r2SCAN+rVV10//rev-vdW-DF2 predicts that SiH3Cl adsorbed on Ru/Si-terminated CsCl-type RuSi(110) precovered with 3.1 PF3 per nm² (0.97 nm² cell) (remark: the same calculation in rev-vdW-DF2 missed its lab check on clean surfaces; it may split as it lands) has an adsorption energy (negative if bound) of -1.47 eV.

DFT-r2SCAN gives a Ga atom (neighbours O at 1.83, 1.89 and 1.89 Å; nearest metal Zn at 2.73 Å; 1.82 Å from the defect) with the most spin in its sphere at an O vacancy holding one H (charge 0; as H on metal; the missing O was bonded to 2 Ga and 1 Zn; nearest metals Ga at 1.8 Å, Ga at 1.8 Å, Zn at 1.9 Å, Zn at 3.3 Å and Zn at 3.4 Å) in gallium zinc oxide (amorphous, 1 Ga per 5 Zn) (remark: a learned potential made the glass; it may ionize in a larger cell; this form is never the stable one in HSE06) a net s spin on the atom (in its PAW sphere) of 0.148 electrons, a net p spin on the atom (in its PAW sphere) of 0.128 electrons and a net d spin on the atom (in its PAW sphere) of 0.000 electrons.

RPBE on r2SCAN geometries predicts that Li in an interstitial position in W$_2$C (P$\bar{3}$1m, trigonal) (remark: not checked against measurements) has a solution energy (against bulk Li) of 2.79 eV.

r2SCAN on r2SCAN+rVV10 geometries predicts that a Cl atom (bonded to Ta; accepting 2 H bonds from O; one of 5 alike) of intact adsorbed TaCl5 on β-Si$_3$N$_4$ (0001) with surface densities of 6.0 nm⁻² for OH and 6.0 nm⁻² for NH (coverage 0.67 per nm²) (remark: the surface is metastable, as it has a lower form; a bond of the surface opens) has a Bader charge of Cl (ground state) of -0.65 e, a Bader charge of Cl (with the core hole, counting its charge) of 0.04 e, an adsorbate's gain of Bader electrons with the core hole (which overstates the charge transfer) of 0.15 and a range of the initial-state Cl 2p3/2 shifts over the like atoms (highest less lowest) of 0.40 eV.

rev-vdW-DF2 predicts that SiH2I adsorbed on Si-terminated PtSi(011) (axes b < a < c) precovered with 5.1 F per nm² (1.58 nm² cell) has a shortest bond from adsorbate Si to surface Pt of 2.41 Å, a shortest bond from adsorbate I to surface Pt of 3.05 Å, a Si-H bond length within the adsorbate of 1.49 Å and a Si-I bond length within the adsorbate of 2.60 Å.

DFT-r2SCAN gives an unsupported 1.43-nm-thick nanosheet with (110) faces, made of AlSc (Pm$\bar{3}$m, cubic) (6 atomic layers) (remark: not checked against measurements) an excess energy over the bulk crystal (0 K) of 0.226 eV/atom and an excess energy per nominal surface area (0 K) of 1.35 J/m².

transition-state theory on ωB97M-V//r2SCAN+rVV10 predicts that the reaction N2H4 → NHNH2* + H* (dissociative adsorption) on uncovered InAs(110) surface (1.57 nm² cell) (remark: r2SCAN+rVV10 missed its lab check on barriers) has a log10 of the rate of crossing the barrier in s⁻¹ (from the gas at 1 Torr, per free site, 300 °C) of -6.2, a log10 of the rate of crossing the barrier in s⁻¹ (from the gas at 1 Torr, per free site, 400 °C) of -5.1, a log10 of the rate constant of crossing the barrier in s⁻¹ (from the adsorbed state, 100 °C) of -14.7, a log10 of the rate constant of crossing the barrier in s⁻¹ (from the adsorbed state, 200 °C) of -9.1, a log10 of the rate constant of crossing the barrier in s⁻¹ (from the adsorbed state, 300 °C) of -5.5 and a log10 of the rate constant of crossing the barrier in s⁻¹ (from the adsorbed state, 400 °C) of -2.9.

transition-state theory with Eckart tunneling on r2SCAN-D4//ωB97X-D3(BJ) predicts that the formation of SnCl$_3$ and SiCl$_4$ from SnCl$_4$ and SiCl$_3$ via gas-phase abstraction has a log10 of the rate constant in cm³ molecule⁻¹ s⁻¹ (100 °C, high-pressure limit) of -12.4, a log10 of the rate constant in cm³ molecule⁻¹ s⁻¹ (200 °C, high-pressure limit) of -12.7, a log10 of the rate constant in cm³ molecule⁻¹ s⁻¹ (300 °C, high-pressure limit) of -12.9 and a log10 of the rate constant in cm³ molecule⁻¹ s⁻¹ (400 °C, high-pressure limit) of -13.0.

HSE06 on r2SCAN geometries gives a Ga atom (bonded to 4 O; 2.98 Å from the defect) at an O vacancy with one H 4.3 Å away (charge -1; as H on metal; the missing O was bonded to 1 In and 2 Ga; the metals nearest to the vacant site are Ga at 1.6 Å, Ga at 1.7 Å, In at 1.8 Å, Ga at 2.7 Å and Ga at 4.2 Å) in indium gallium oxide (amorphous, 1 In per 1 Ga) (remark: such values missed their lab check; a learned potential made the glass; metals trap two of the electrons, and in HSE06 such forms are almost never as stable as charge +1) a quadrupole coupling C_Q of ⁷¹Ga of -12.3 MHz.

rev-vdW-DF2 predicts that the band of the bend of CH bonded to two C and Zr (the 2nd highest in wavenumber of 6 such; one mode per cell) at the reacting site after the step O-SiMe3* + ZrCp(NMe2)3 → O-Zr(C5H5)(NMe2)2* + SiMe3(NMe2) (earlier: SiMe3(NMe2) binds at O-H and loses NMe2 as HNMe2) on α-cristobalite SiO2(101) with 4.9 single silanols per nm² (1.6 nm² cell) (remark: such values missed their lab check in r2SCAN+rVV10; the product may have lower forms) has a harmonic wavenumber of 1253 cm-1.

DFT-HSE06 predicts that the B-N pair ($\mathrm{B_{Al}}$–$\mathrm{N_{i}}$) in AlN (charge 0, spin 1/2, about Cs symmetry, nucleus: Al with 5 N at 1.92 to 2.07 Å, 2.07 Å from the atom with the most spin) has a quadrupole coupling eQVzz/h of ²⁷Al of 2.24 MHz, a field-gradient asymmetry η of 0.54, a net spin on the atom (in its Voronoi cell) of -0.003 electrons, a net s spin on the atom (in its PAW sphere) of -0.001 electrons and a net p spin on the atom (in its PAW sphere) of -0.003 electrons.

LAK on r2SCAN geometries gives an In atom (with a share of the trapped electrons; neighbours O at 2.08, 2.09 and 2.28 Å; nearest metal Zn at 2.60 Å; 2.93 Å from the defect) at interstitial H (charge -1; as a hydroxyl; nearest metals Zn at 2.4 Å, In at 2.8 Å, In at 2.9 Å, In at 3.0 Å and In at 3.1 Å) in indium zinc oxide (amorphous, 2 In per 1 Zn) (remark: such values missed their lab check, which had only other elements; a learned potential made the glass; metals trap two of the electrons, and in HSE06 such forms are almost never as stable as charge +1; the sign means little, as η is near 1) a quadrupole coupling C_Q of ¹¹⁵In of 359 MHz and a field-gradient asymmetry η of 0.91.

transition-state theory on rev-vdW-DF2//r2SCAN+rVV10 predicts that the reaction C(CH3)3* → H* + CH2C(CH3)2(g) (β-hydride elimination; the group's β H atom goes to a surface Ga atom that is two bonds from its site) at the two atoms of one dimer (Ga-C(CH3)3 and bare As) on otherwise clean GaAs(001) c(4×4)α (the dimer is the middle one of its block, 1.28 nm² cell) (remark: not checked against measurements) has a log10 of the rate constant of crossing the barrier in s⁻¹ (400 °C) of 1.1, a log10 of the rate constant of crossing the barrier in s⁻¹ (550 °C) of 3.3 and a log10 of the rate constant of crossing the barrier in s⁻¹ (700 °C) of 4.9.

r2SCAN on HSE06 geometries predicts that Mg on Si's site next to Mg on Si's site in 4H-SiC (P63mc) (4H polytype, charge 0, spin 2, on the hexagonal site of Si and the quasi-cubic site of Si, about C1 symmetry, nucleus: Si with 4 C at 1.84 to 1.88 Å, 3.89 Å from the atom with the most spin) (remark: a state with opposed spins is lower; the ground state is unsure) has a net spin on the atom (in its Voronoi cell) of 0.003 electrons.

DFT-r2SCAN predicts that Zn$_2$SnO$_4$ (P$_{4122}$) with 6.25% of the Sn atoms replaced by Hf (7.7×10²⁰ cm⁻³) (periodic array of neutral dopants, at the undoped r2SCAN lattice, no spin-orbit coupling) (remark: not checked against measurements) has a shift of the valence band edge on doping (aligned at the host's cores) of -0.005 eV, a spectral weight kept by the valence band edge of 99 %, a share of the valence band edge on Hf of 0.1 %, a shift of the conduction band edge on doping (aligned at the host's cores) of 0.074 eV, a spectral weight kept by the conduction band edge of 98 % and a share of the conduction band edge on Hf of 0.5 %.

transition-state theory with Eckart tunneling on PW6B95-D3(BJ)//ωB97X-D3(BJ) predicts that the bimolecular gas-phase exchange GeH$_4$ + AlI$_3$ → GeH$_3$I + AlHI$_2$ (remark: not checked against measurements) has a log10 of the rate constant in cm³ molecule⁻¹ s⁻¹ (100 °C, high-pressure limit) of -24.0, a log10 of the rate constant in cm³ molecule⁻¹ s⁻¹ (200 °C, high-pressure limit) of -21.7, a log10 of the rate constant in cm³ molecule⁻¹ s⁻¹ (300 °C, high-pressure limit) of -20.2 and a log10 of the rate constant in cm³ molecule⁻¹ s⁻¹ (400 °C, high-pressure limit) of -19.1.